Calculated properties

With r²SCAN, we obtain for YbCoIn5 (P4/mmm) an Yb-5d N(EF) per eV per Yb atom of 0.27, an Yb-4f N(EF) per eV per Yb atom of 0.43, a Co-3d N(EF) per eV per Co atom of 0.70, an In-5s N(EF) per eV per In atom of 0.026 and an In-5p N(EF) per eV per In atom of 0.17.
Calculations on Cr2Ti4O11 (P-1) with r2SCAN+U yield an average Bader volume per Cr atom of 7.7 Å³, an average Bader volume per Ti atom of 6.8 Å³ and an average Bader volume per O atom of 12.1 Å³.
Calculations on ScIrGa2 (Cmcm) with r²SCAN yield an elastic stiffness C44 of 61.5 GPa, an elastic stiffness C55 of 77.9 GPa and an elastic stiffness C66 of 14.4 GPa.
Calculations on WFeP2 (P63/mmc) with r²SCAN yield a net magnetization of 0.0 μB/atom.